DFT results

low-density a-InGaZnO4 model with ρ = 5.53 g·cm⁻³, In atom (with a share of the trapped electrons; neighbours O at 2.07, 2.28, 2.29 and 2.37 Å; nearest metal Zn at 2.73 Å; 2.83 Å from the defect) at interstitial H (charge -1; as a hydroxyl; nearest metals Zn at 2.4 Å, Ga at 2.4 Å, Ga at 2.5 Å, Ga at 2.6 Å and In at 2.7 Å) by HSE06 ΔSCF on r2SCAN geometries (remark: not checked against measurements; a learned potential made the glass; metals trap two of the electrons, and in HSE06 such forms are almost never as stable as charge +1; includes a lasting rearrangement of the glass; without the cell's charged background, about 0.2 eV higher per unit of positive charge) => In 3d core-level binding energy shift relative to the In average in the defect-free film -0.51 eV